Task: estimate the PBEsol result for zinc-blende CdSe in F-43m (+1.6% biaxial strain in the (110) plane).
Answer: direction-averaged hole mass mh (harmonic mean) 0.122 m_0, strain energy 3.300 meV/atom and mean in-plane stress (negative in compression) 1.261 GPa
In experiments on unstrained CdSe (P63mc), the hole mass is 0.6 m_e.